N DB with two Si back bonds and one Ga back bond near the Si3N4/Al0.25Ga0.75N interfaces on the polar faces, 1.1 Å into the amorphous Si3N4 from interface 1, the metal face, (0001), of Al0.25Ga0.75N against Si3N4 | DFT-HSE06 (remark: one site in one model; this method missed its lab check) | Franck–Condon (vertical) charge transition level, 0 → -1, above the Al0.25Ga0.75N valence band edge: 2.73 eV | reorganisation energy released in charge state -1 after vertical charge transition from 0: 0.99 eV | Franck–Condon (vertical) charge transition level, -1 → 0, above the Al0.25Ga0.75N valence band edge: 0.88 eV | reorganisation energy released in charge state 0 after vertical charge transition from -1: 0.86 eV | ΔQ between the relaxed geometries of charge states 0 and -1: 1.8 amu^½ Å